Q: What does DFT-r2SCAN give for the (321) face of bcc gold?
A: The E<sub>vac</sub> − E<sub>F</sub> is 5.1 eV.
In experiments on Au (Fm-3m), the work function is 5.2 eV (polycrystal).

Task: estimate the r2SCAN+rVV10 result for V2S3 [P21/m].
Answer: modulus of rigidity 52 GPa and E-modulus 127 GPa

Q: What does DFT-r2SCAN give for rhombohedral Mg<sub>4</sub>Zn<sub>7</sub>O<sub>11</sub> [R-3m, #166]?
A: The crystal density is 5.77 g/cm3, the energy relative to competing phases is 64 meV/atom and the cohesive energy is 4.25 eV per atom.

Task: estimate the DFT-r2SCAN result for monoclinic LaYO<sub>2</sub>(O<sub>2</sub>) [P2<sub>1</sub>/m, #11].
Answer: net magnetic moment μ 0.0 μ_B/atom

Q: What does r2SCAN+rVV10 give for orthorhombic BaSnN<sub>2</sub> [P2<sub>1</sub>2<sub>1</sub>2<sub>1</sub>, #19]?
A: The crystal density is 6.49 g/cm3, the energy relative to competing phases is 44 meV/atom and the cohesive energy is 4.35 eV per atom.

Q: What does DFT-HSE06 give for trigonal LiZn<sub>2</sub>Ta<sub>2</sub>F<sub>15</sub> [P3c1, #158]?
A: The theoretical smallest direct band-gap energy E<sub>g</sub>,dir is 7.42 eV and the theoretical SOC-corrected band gap is 7.27 eV.

Q: What does r2SCAN+rVV10 give for tetragonal TlBa<sub>4</sub>Ti<sub>2</sub>Ta<sub>3</sub>O<sub>16</sub> [P4/mmm, #123]?
A: The E<sub>form</sub> is -3.2 eV per atom.

Q: What does r2SCAN+rVV10 give for the (110) surface of tetragonal HgBeTe2 [I-42d, No. 122]?
A: The ionization energy is 5.3 eV.

Q: What does DFT-r2SCAN give for the (10-12) surface of LaCuSb [P63/mmc]?
A: The γ<sub>surf</sub> is 1.0 J m⁻².

Q: What does r2SCAN+U give for the (1-10) face of triclinic Cu<sub>2</sub>Ti<sub>3</sub>O<sub>7</sub> [P-1, #2] (on: cation)?
A: The H<sub>2</sub>O adsorption energy (ΔE<sub>ads</sub>) at a cationic metal or metalloid center is -0.94 eV, the NH<sub>3</sub> adsorption energy (ΔE<sub>ads</sub>) at a cationic metal or metalloid center is -1.23 eV and the H<sub>2</sub>O adsorption energy minus NH<sub>3</sub> adsorption energy on a metal/metalloid cation is 0.29 eV.

Task: estimate the r2SCAN+rVV10 result for orthorhombic GeS (germanium(II) sulfide) [Pmmn, #59].
Answer: net magnetic moment μ 0.0 μ_B/atom

Task: estimate the DFT-r2SCAN result for cubic Tb<sub>2</sub>CdTe<sub>4</sub> [Fd-3m, #227].
Answer: E<sub>form</sub> -1.4 eV per atom

Q: What does DFT (LDA) give for monoclinic ScHf<sub>8</sub>TiN<sub>12</sub> [C2/m, #12]?
A: The E<sub>form</sub> is -2.0 eV per atom.

Task: estimate the DFT-r2SCAN result for the (210) face of tetragonal Zr<sub>2</sub>WRu<sub>5</sub>B<sub>2</sub> [P4/mbm, #127].
Answer: γ<sub>surf</sub> 3.1 J m⁻²

Task: estimate the r2SCAN+rVV10 result for Bi2CoIrSe2 [P21].
Answer: K<sub>0</sub> 110 GPa

Q: What does an optimally tuned hybrid with spin-orbit coupling give for cubic ZnTe (zinc telluride) [F-43m, #216]?
A: The theoretical energy band gap is 2.4 eV.
Experiment gives it a band gap of 2.2 eV (sphalerite).

Q: What does DFT-r2SCAN give for monoclinic Na<sub>3</sub>LiNiSn<sub>4</sub>O<sub>12</sub> [P2/m, #10]?
A: The modulus of rigidity is 38 GPa and the E-modulus is 96 GPa.

Q: What does DFT-r2SCAN give for hexagonal LiAu<sub>5</sub> [P6/mmm, #191]?
A: The net magnetic moment μ is 0.0 μ_B/atom.

Q: What does DFT-r2SCAN give for TaPd2Cu [Pmmn]?
A: The crystal density is 13.05 g/cm3, the energy relative to competing phases is 22 meV/atom, the cohesive energy is 5.33 eV per atom and the density of states at the Fermi level is 0.48 per eV per atom.

Q: What does DFT-r2SCAN give for a neutral O vacancy in Nb24O25 [Pm-3m] (O-rich)?
A: The formation enthalpy is 2.9 eV.

Task: estimate the r2SCAN+rVV10 result for monoclinic VO<sub>2</sub>Br [P2<sub>1</sub>/m, #11].
Answer: modulus of rigidity 18 GPa and E-modulus 45 GPa

Task: estimate the DFT-r2SCAN result for rhombohedral HfSnN<sub>2</sub> [R3m, #160].
Answer: E<sub>form</sub> -0.8 eV per atom

Task: estimate the DFT-r2SCAN result for Ni3CoTe8 [P2/m].
Answer: theoretical energy band gap 0.0 eV

Task: estimate the G0W0 from r2SCAN (with r2SCAN's spin-orbit coupling added) result for monoclinic Ca<sub>4</sub>GeI<sub>4</sub> [C2/m, #12].
Answer: theoretical minimum direct band gap (G0W0+SOC) 1.77 eV and theoretical direct QP gap minus fundamental QP gap (G_0W_0, SOC included) 0.08 eV